Simulation summary

Q: What does DFT (r2SCAN) give for the 96 O atoms in low-density amorphous InGaZnO4 (5.24 g/cm³) (defect-free, quenched sample 6) (remark: not checked against measurements; a learned potential made the glass)?
A: The mean initial-state ΔEB(O 1s) for the 9 sites with 2 Ga + 1 Zn coordination (zero at the mean of all O sites) is 0.09 eV, the mean initial-state ΔEB(O 1s) for the 7 sites with 1 Ga + 2 Zn coordination (zero at the mean of all O sites) is -0.29 eV, the mean initial-state ΔEB(O 1s) for the 10 sites with 2 In + 1 Ga coordination (zero at the mean of all O sites) is -0.15 eV, the mean deviation of the initial-state 1s binding energy from the all-oxygen average for the 6 oxygen atoms bonded to 2 In, 1 Ga and 1 Zn is 0.28 eV, the mean initial-state ΔEB(O 1s) for the 6 sites with 2 In + 2 Zn coordination (zero at the mean of all O sites) is 0.08 eV and the initial-state contribution to the oxygen 1s binding-energy shift, averaged over the 3 atoms bonded to 3 In and referenced to the average of all oxygen atoms is -0.23 eV.

Q: What does DFT (r2SCAN) give for the 17 O atoms (those within 4 Å of the defect) at an O vacancy holding two H (charge 0; as two H on metals; the missing O was bonded to 1 In and 2 Ga; nearest metals Ga at 1.8 Å, In at 2.1 Å, Ga at 2.5 Å, Zn at 3.3 Å and Ga at 3.4 Å) in amorphous oxide with a metal composition of In:Ga:Zn = 2:3:1 (remark: not checked against measurements; a learned potential made the glass)?
A: The mean O 1s binding energy shift in the initial-state approximation, relative to the same atoms without the defect is -0.01 eV.

Task: estimate the DFT (r2SCAN) result for the 13 O atoms (those within 4 Å of the defect) at an O vacancy holding one H (charge -1; as H on metal; the missing O was bonded to 1 In and 2 Zn; nearest metals Zn at 1.8 Å, In at 2.1 Å, Zn at 2.8 Å, Zn at 2.8 Å and Zn at 3.0 Å) in amorphous oxide with a metal composition of In:Ga:Zn = 1:3:6 (remark: not checked against measurements; a learned potential made the glass; it may ionize in a larger cell; metals trap two of the electrons, and in HSE06 such forms are almost never as stable as charge +1; without the cell's charged background, about 0.2 eV higher per unit of positive charge).
Answer: mean O 1s binding energy shift in the initial-state approximation, relative to the same atoms without the defect -0.12 eV

Q: What does DFT (r2SCAN) give for the 11 non-hydroxyl O atoms (those within 4 Å of the defect) at interstitial H (charge +1; as a hydroxyl; nearest metals Ga at 2.3 Å, Ga at 2.5 Å, In at 2.7 Å, In at 3.1 Å and In at 3.3 Å) in amorphous In-Ga oxide (In:Ga = 2:1) (remark: not checked against measurements; a learned potential made the glass; includes a lasting rearrangement of the glass; without the cell's charged background, about 0.2 eV higher per unit of positive charge)?
A: The mean O 1s binding energy shift in the initial-state approximation, relative to the same atoms without the defect is -0.03 eV.